DFT results

When a (101) slab of tetragonal V8W (I4/mmm, #139) (11.3 Å thick film) is calculated with HSE06, the calculated band gap is 0.00 eV.
When cubic K2NiF6 (Fm-3m, #225) is calculated with HSE06, the calculated band gap is 4.75 eV.
When CaTiF6 (C2/m) is calculated with HISS, the calculated band gap is 8.18 eV.
We ran PBEsol+DMFT on a (10-10) surface slab of Mg2Co3Ga (about 8 Å thick, orientation given in the ordered crystal's axes, with iron in place of the outermost cobalt) and found that its calculated band gap is 0.00 eV.